{"formula": "chalcopyrite CuGaS2", "xc": "r²SCAN", "formation energy [eV/atom]": -0.71}
{"formula": "rhombohedral Ca2BiCl", "sg": "R-3m", "xc": "r2SCAN+rVV10", "formation energy [eV/atom]": -1.61}